Computed values

| Formula | Symmetry | Case | Theory | Result |
|---|---|---|---|---|
| rhombohedral InSe | - | point defect $\mathrm{Mn_{i}}$ | DD-RSH-CAM | distance from the Mn atom to its nearest neighbour, Se (charge +2) 2.75 Å; distance from the Mn atom to its nearest neighbour, Se (charge 0) 2.51 Å |
| 2H-MoSe$_{2}$ | - | point defect $\mathrm{Mn_{i}}$ | r2SCAN+rVV10 | distance from the Mn atom to its nearest neighbour, Se (charge +2) 2.55 Å; distance from the Mn atom to its nearest neighbour, Se (charge +1) 2.55 Å; distance from the Mn atom to its nearest neighbour, Se (charge -1) 2.30 Å |
| ordered Mg$_{0.125}$Zn$_{0.875}$Se | F$\bar{4}$3m, #216 | point defect $\mathrm{Mn_{Zn}}$, an ordered alloy, on the 4b site with 4 Se neighbours at a mean 2.47 Å | r2SCAN | distance from the Mn atom to its nearest neighbour, Se (charge 0) 2.55 Å; displacement of the Mn atom from the lattice site (charge 0) 0.01 Å |